Calculations on Mn3V3Si2 [Pm, monoclinic] with MACE-MPA-0 (machine-learned potential) yield a G_VRH of 90.34 GPa and a Young's modulus E in the Hill approximation of 234.5 GPa.